Calculated properties

formula, space group, system, experimental value, method, remark, result
TiCuZnSn, Pmmm, -, -, r2SCAN meta-GGA, -, mean atomic volume 16 Å3/atom
Al4NPAs2, "P-42m, no. 111", -, -, HSE06 hybrid DFT, without LO-TO splitting, maximum zone-center phonon frequency (no LO-TO splitting) 511 cm⁻¹
KIrF6, "R-3m, no. 166", -, -, LAK, -, calculated bandgap energy 0.6 eV
EuMnSbF, "Pmmn, no. 59", -, -, DFT (PBEsol), -, calculated bandgap energy 0.0 eV
CuGa3P2S2, "P-4m2, no. 115", -, -, SG4, doubtful, ε(0) 12
Y2AlGaW2O12, P-3, -, -, mBEEF, -, effective mass of electrons 1.17 m_0
MgHg4STe4, "Imm2, no. 44", uniaxial strain ε = -1% along [001], -, r2SCAN meta-GGA, -, first-shell Hg bond distance (max.) 2.843 angstrom; average lateral strain 0.389 %
CsVCl6, "F-43m, no. 216", -, -, AM05, doubtful, directional harmonic mean hole mass ⟨1/mh*⟩⁻¹ 3.241 m_0
Y2H2SeS3, "Pm, no. 6", uniaxial strain ε = +0.75% along [010], -, HSE06+D3(BJ), -, minimum optical phonon frequency ω_min at the Γ point (imaginary modes negative) 55.70 cm⁻¹
ZrS3, P21/m, "-3.6% biaxial strain in the (001) plane, other dimensions held", "unstrained ZrS3 (ZrSe3 type, P21/m): smallest direct gap 2.57 eV (single crystal, E perpendicular to b, optical absorption)", SOGGA11, -, calculated min. direct gap 0.779 eV
SrHfSi2O7, "Cmcm, no. 63", -, -, r2SCAN meta-GGA, -, formation energy from the elements -3.3 eV/atom
SiP, C2/m, -, -, PET-MAD-S 1.6+D3(BJ) (machine-learned potential), -, minimum optical phonon frequency ω_min at the Γ point (imaginary modes negative) 94.99 cm⁻¹
Zr6NiGa2, "P-62m, no. 189", pressurized to 6 GPa, -, WC, -, density of states within about 0.2 eV of the Fermi energy 1.041 states/eV per atom
CaC2N2Se2, "C2/c, no. 15", -, -, DFT (PBEsol), -, calculated min. direct gap 2.916 eV
Li3NbS3Te, R3m, -, -, LAK, -, calculated bandgap energy 2.6 eV
Ca4Mg2BiAsSb2, Pm, -, -, HLE17, -, effective mass of electrons 0.35 m_0
Ag2CuGeS4, "I-4, no. 82", -, -, r²SCAN+SOC, -, mean atomic volume 21 Å3/atom
CsTlO2, "R-3m, no. 166", -, -, DFT-LDA, -, effective mass of electrons 0.29 m_0
fluorite-type PtSn2, Fm-3m, -, -, MACE-MPA-0 (machine-learned potential), without LO-TO splitting, maximum zone-center phonon frequency (no LO-TO splitting) 124 cm⁻¹
BiSF, P3m1, -, -, SevenNet-l3i5+D3(BJ) (machine-learned potential), -, formation energy from the elements -1.3 eV/atom
Zn3WN4, "I-42m, no. 121", -3% (100) biaxial strain, -, r2SCAN meta-GGA, -, mean atomic volume 12 Å3/atom
TaTiNb4Si4, "P4/m, no. 83", -, -, MS1, -, mean atomic volume 16 Å3/atom
TaMn, "Pm-3m, no. 221", -, -, DFT (PBEsol), -, mean atomic volume 14 Å3/atom
Hf4Si3Ge, "Pmm2, no. 25", -, -, DFT-LDA, doubtful: it includes the strain energy of another functional's geometry, formation energy from the elements -0.5 eV/atom
MgSc2CSn, "P4/mmm, no. 123", -, -, r2SCAN meta-GGA, -, density of states within about 0.4 eV of the Fermi energy 0.151 states/eV per atom
MgZrFe4, "F-43m, no. 216", -, -, PET-OMat-S (machine-learned potential), -, Voigt–Reuss–Hill shear modulus 77.06 GPa; polycrystalline Young's modulus (Hill) 184.8 GPa; elastic constant C11 192.1 GPa; elastic constant C12 57.67 GPa; elastic constant C44 84.43 GPa; Voigt-Reuss-Hill Poisson ratio ν_VRH 0.199
Mo3AlGa2Sb3, "Fmm2, no. 42", -, -, DFT (PBEsol), -, minimum optical phonon frequency ω_min at the Γ point (imaginary modes negative) 106.0 cm⁻¹
FrNa2AsS4, "I-42m, no. 121", -, -, r2SCAN meta-GGA, -, effective mass of electrons 0.90 m_0
RaSnF6, "R-3, no. 148", pressurized to 6 GPa, -, r2SCAN meta-GGA, -, unit cell dimension a 7.262 angstrom; cell parameter along the c axis 7.293 angstrom; ρ_calc 6.860 g cm⁻³; average nearest-neighbour interatomic distance 2.065 angstrom; shortest Ra–neighbor distance in the first coordination shell 2.769 angstrom; first-shell Ra bond distance (max.) 2.887 angstrom
Mg2SeTe, "R-3m, no. 166", uniaxial strain ε = -0.5% along [1-100], -, r2SCAN meta-GGA, -, average lateral strain 0.112 %
InSbF6, "C2/m, no. 12", -, -, SevenNet-l3i5+D3(BJ) (machine-learned potential), -, formation energy from the elements -2.4 eV/atom
MgCd2Zn3Te6, "Pmm2, no. 25", -, -, r2SCAN meta-GGA, -, calculated bandgap energy 1.6 eV